Formula & Space group & System & Functional & Remark & Result \\
\hline
amorphous SiO2 with 4.1 OH per nm² & - & band of the C-H stretch of CH bonded to two C and Ru (4 modes per cell) at the reacting site before the step O-H* + O-Ru(EtCp)* → (O)2Ru* + EtCpH (earlier: Ru(EtCp)(dmpd) binds at O-H and loses dmpd as Hdmpd; dmpd = 2,4-dimethylpentadienyl), 1.5 nm² cell & r²SCAN+rVV10 & not checked against measurements; one small patch, and a learned potential made the glass & infrared band strength per cell for out-of-plane polarisation 4.8 km/mol \\
Mo3Al & Pm-3n & Mn diffusion via vacancies, on Mo's site, paired with a vacancy of Mo & PBEsol on r²SCAN geometries & not checked against measurements & Eb(solute–vacancy), with Eb > 0 for attraction -0.03 eV \\